DFT results

formula	space group	system	measured	functional	computed bandgap energy [eV]
BaAg₂ZrTe₄	Cmm2	P = 1 GPa	-	DFT (PBE)	1.12
wurtzite beryllium selenide	-	-	BeSe (F-43m): band gap 4.2 eV	r2SCAN meta-GGA	3.72